Computed values

With HSE06 on r2SCAN geometries, we obtain for HfO2 (hafnium oxide) (Pca21) (polar orthorhombic, axes b < c < a, shear on the (001) plane along [010], other stress components relaxed) (remark: the same calculation in r2SCAN missed its lab check) a theoretical strength in shear τth (estimated at the strain of the r²SCAN stress peak) of 9.56 GPa.
With harmonic transition-state theory on optB88-vdW//rev-vdW-DF2, we obtain for the reaction Ni(dmap)2* → Ni(CH3N(CH3)CH2C(CH3)O)(dmap)* + H* on Al/Ni-terminated NiAl(110) precovered with 4.9 C2H5 per nm² (1.64 nm² cell, dmap: 1-dimethylamino-2-propoxide) (remark: the same calculation in rev-vdW-DF2 missed its lab check on clean surfaces' barriers; the barrier may be too high, as the path starts above the reactants' lowest state; may be too fast, as any rise to the separated fragments isn't counted) a log10 of the forward rate coefficient in s⁻¹ at 200 °C of 1.7, a log10 of the forward rate coefficient in s⁻¹ at 300 °C of 3.6, a log10 of the forward rate coefficient in s⁻¹ at 400 °C of 5.0 and a log10(sr) at 300 °C, with sr the reactive sticking coefficient without blocking by the layer of -5.1.
Calculations on [Sn(C6H4O2)(H2O)2] = [Sn(C6H4O2)(OH)]⁻ + H2O + H⁺ in water (ligand, in any protonation state: catecholate) with r2SCAN-D4/SMD//B3LYP-D4 with no outer waters and a literature proton hydration energy (remark: the same calculation in ωB97M-V/SMD missed its lab check; the method's mean absolute error on like measurements is 4.0 log units) yield a −log₁₀ Ka (T = 25 °C) of 5.1.
With HSE06 on r2SCAN geometries, we obtain for an O atom (bonded to 2 In and 1 Ga; to 3 In without the defect; 3.53 Å from the defect) at interstitial H (charge -1; as a hydroxyl; nearest metals Zn at 2.2 Å, In at 2.4 Å, In at 2.6 Å, In at 2.8 Å and Ga at 3.3 Å) in amorphous oxide with a metal composition of In:Ga:Zn = 2:3:1 (remark: such values missed their lab check; a learned potential made the glass; metals trap two of the electrons, and in HSE06 such forms are almost never as stable as charge +1) a NQCC C_Q for ¹⁷O of 4.93 MHz.
Calculations on the gas-phase proton-transfer reaction Ga(OH)2F + H2O → Ga(OH)3 + HF with CCSD(T)//ωB97X-D3(BJ) yield a molar reaction enthalpy ΔrH at T = 298 K of 21.1 kJ/mol.
With ωB97M-V/SMD//B3LYP-D4, we obtain for the Si-Ge hydrolysis step in acidic wet etching of SiGe (modeled by the Si(GeH3)2(OH)-GeH3 cluster) with aqueous H3O⁺ (extra explicit H2O: 3, etchant: 1 mol/L, pathway: direct, no adduct) (remark: this method missed its lab check; the change with temperature is unreliable; probably too high, as the hydronium must stay beside the bond; ωB97M-V's barriers for Ge and SiGe are far above those from measured etch rates) an overall free-energy barrier ΔG‡ (80 °C, largest climb from the reactants or any earlier minimum) of 151.3 kJ/mol, a log10 of the reaction rate per bond in 1/s from the Eyring equation at 80 °C with 1 M etchant of -9.5, an overall free-energy barrier ΔG‡ (160 °C, largest climb from the reactants or any earlier minimum) of 169.2 kJ/mol and a log10 of the reaction rate per bond in 1/s from the Eyring equation at 160 °C with 1 M etchant of -7.5.
Calculations on the Ti_Mg-N_O complex in MgO (magnesium oxide) (charge 0, C4v symmetry, atom: the defect's N, with 1 Ti and 5 Mg as neighbours) with r²SCAN yield an on-site IFC along the stiffest principal axis (rest of the lattice fixed) of 25.7 eV/Å², an on-site force constant along the intermediate principal axis (all other atoms fixed) of 15.6 eV/Å² and a minimum principal value of the onsite force-constant tensor Φii (all other atoms clamped) of 15.6 eV/Å².
Calculations on the attack of HF in water that breaks the Si-Si bond of Si(OH)3-Si(SiH3)2GeH3 (a model cluster for SiGe) (microsolvated by 3 extra waters, 1 mol/L etchant, associative route) with ωB97M-V/C-PCM//B3LYP-D4 (remark: this method missed its lab check; the change with temperature is unreliable) yield a log10 of the reaction rate per bond in 1/s from the Eyring equation at 80 °C with 1 M etchant of 2.2.
Calculations on an N atom (bonded to 3 Ga at 1.84 to 1.86 Å; 0.0 Å from the defect's centre; 0.8 Å into the GaN from the interface at the N face (000-1) of GaN) at an N dangling bond (backed by three Ga) (charge -1; 0.8 Å into the GaN from the interface at the N face (000-1) of GaN) in a stack of Si3N4/GaN (polar faces) with PBEsol ΔSCF on HSE06 geometries (remark: atoms' shifts narrowly missed their lab check; one small model of the interface) yield a ΔEB(N 1s) relative to the same atom in the defect-free system of -2.43 eV, a N 1s initial-state shift referenced to the same atom without the defect of -1.97 eV and a ΔEB^final(N 1s), screening term only, vs. the same atom without the defect of -0.46 eV.
With r2SCAN+rVV10, we obtain for amorphous Al2O3 (remark: a learned potential made the glass) a ρ of 3.18 g/cm³.
With r²SCAN, we obtain for an O atom (bonded to 2 Ga and 1 Zn; 3.63 Å from the defect) at interstitial H (charge -1; as a hydroxyl; nearest metals Ga at 2.4 Å, Zn at 2.4 Å, Zn at 2.5 Å, Ga at 3.0 Å and Ga at 3.4 Å) in amorphous Ga-Zn oxide (Ga:Zn = 2:1) (remark: such values missed their lab check; a learned potential made the glass; metals trap two of the electrons; includes a lasting rearrangement of the glass) a NQCC C_Q for ¹⁷O of 5.40 MHz and an EFG asymmetry parameter η of 0.61.
Calculations on the point defect Sb_Zn in ordered Mg0.25Zn0.75Se (P-43m) (alloy with an ordered atomic arrangement) with r2SCAN with HSE06 band edges yield a ZPL energy for hole capture by the 0 charge state of 1.94 eV, a lattice relaxation energy for hole capture by the 0 charge state of 0.75 eV, a mean phonon energy of the q → q + 1 hole-capture transition with q = 0 of 15 meV, a lower-bound estimate of the Huang–Rhys parameter S for hole trapping in charge state 0 of 50.0, a classical barrier for nonradiative hole capture in charge state 0 of 0.48 eV and a spectral width of the emission at room temperature (h⁺ capture, initial q = 0) of 0.47 eV.
Calculations on lone Ru adatom on a suspended h-BN sheet, one layer thick, with one SW defect (at the saddle point for penetration through the sheet) with r2SCAN+rVV10 (remark: the atom heals the defect) yield a z (mid-plane of the sheet = 0) of -1.83 Å, a net atomic charge of Ru from Bader analysis of 0.25 e, a Ru magnetic moment (Hirshfeld) of 1.83 Bohr magnetons, a nearest-neighbor Ru–N distance of 2.11 Å and a nearest-neighbor Ru–B distance of 2.16 Å.
With r²SCAN, we obtain for Ir (fcc) sigma-3 (112)[1-10] symmetric tilt grain boundary containing Mg (0.72 nm² per solute atom) (remark: not checked against measurements) a FS segregation energy with the solute in its most stable site on either fracture surface, substitutional site in bulk Ir as zero (negative = bound) of -1.32 eV.
Calculations on the reactant complex of the gas-phase protolysis Sc(acac)3 + CH3OH → Sc(CH3O)(acac)2 + Hacac (singlet; Hacac: acetylacetone (enol), acac: acetylacetonate) with PBE0-D3(BJ)//ωB97X-D3(BJ) (remark: not checked against measurements) yield an enthalpy relative to the separated reactants at 298 K of -36.3 kJ/mol.
With HSE06, we obtain for the point defect Re_Ti in tetragonal strontium titanate (I4/mcm) (charge +2, spin 1/2, about C1 symmetry, nucleus: Ti with 6 O at 1.89 to 2.01 Å, 3.95 Å from the atom with the most spin) (remark: some of the distortion may be the host's own) a spin density integrated over the atom's Voronoi cell of 0.010 electrons and a d-orbital spin population in the atom's PAW sphere of 0.010 electrons.